DFT results

Task: estimate the DFT-r2SCAN result for TlAg3F7 in Cm.
Answer: saturation magnetisation μ_0M_s 0.071 T and spin polarization ratio at the Fermi level -100 %

Q: What does DFT-HSE06 give for Na3MnNp2Se6 in C2/m?
A: The theoretical E_gap is 1.5 eV.

Task: estimate the DFT-r2SCAN result for La2MgRh4Si3 in P-4m2.
Answer: volume-normalised absorption cross-section of a small spherical particle in water over 400–700 nm 17 μm²/μm³ and volume-normalised absorption cross-section of a small spherical particle in water over 700–1350 nm 6.1 μm²/μm³

Q: What does DFT-r2SCAN give for CaMn2C2 in Fddd?
A: The volume-normalised absorption cross-section of a small spherical particle in water over 400–700 nm is 15 μm²/μm³ and the volume-normalised absorption cross-section of a small spherical particle in water over 700–1350 nm is 5.6 μm²/μm³.

Q: What does DFT-r2SCAN give for CoNiPt2 in Cmmm?
A: The ε1 at 633 nm is -10 and the imaginary relative permittivity (2nk) at 633 nm is 26.

Q: What does DFT-r2SCAN give for Sr6Pt11Sn12 in Ibam?
A: The Bader volume averaged over Sr sites is 19.0 Å3, the Bader volume averaged over Pt sites is 27.3 Å3 and the Bader volume averaged over Sn sites is 22.3 Å3.

Q: What does DFT-r2SCAN give for Lu2Ni2In in P4/mbm?
A: The volume per atom is 19 Å³ per atom.

Q: What does DFT-r2SCAN give for Sc6GeAs3S2 in C2/m?
A: The imaginary part of the dielectric constant due to interband transitions at 3 eV is 11 and the imaginary part of the dielectric constant due to interband transitions at 5 eV is 7.8.